{"compound": "bare a-InGaZnO₄ surface", "system": "surface Zn atom (bonded to 3 O, and to O of the adsorbate; 2.7 Å below the adsorbate-free surface's top heavy atom) beside intact adsorbed H2O2, coverage = 0.86/nm2", "method": "HSE06 ΔSCF on r²SCAN+rVV10 geometries", "remark": "its lab check passed, but had no case like this; one small patch, and a learned potential made the glass; its calibration, in a metal, may not carry over; at best metastable, as a reacted form is lower", "Zn 2p3/2 BE (vs. E_vac of the adsorbate-free surface, one-point calibration to experiment) [eV]": 1027.41}